DFT results

A15 V3Pt in Pm-3n, +2.4% biaxial strain in the (001) plane, other dimensions held by MEAM (force field) -> lowest optical phonon at the zone centre (negative if imaginary) 95.60 cm⁻¹
zinc metagermanate ilmenite, +3% (112̄0) biaxial strain, out-of-plane dimension fixed by PBEsol -> lowest optical phonon at the zone centre (negative if imaginary) 97.07 cm⁻¹, mean electronic relative permittivity 4.643, long-wavelength refractive index (mean over directions) 2.155